GeO in P212121 / HSE06 hybrid DFT / computed direct band gap 1.67 eV
Na3TlF6 in P31c / HSE06 hybrid DFT / computed direct band gap 5.48 eV
rhombohedral AlAsO3 in R-3 / HSE06 hybrid DFT / computed direct band gap 5.86 eV / computed band gap in the presence of spin-orbit coupling 5.24 eV
monoclinic Ni2Al2O7 in C2/m / HSE06 hybrid DFT / computed direct band gap 3.04 eV
bixbyite-type Zr2ON2 in Ibca / HSE06 hybrid DFT / computed direct band gap 2.89 eV
ThHfO4 in I41/a / r2SCAN meta-GGA / computed direct band gap 5.39 eV
LiAl5S8 in F-43m / r2SCAN meta-GGA / computed direct band gap 2.64 eV
cubic MgS2 in Pa-3 / HSE06 hybrid DFT / computed direct band gap 3.79 eV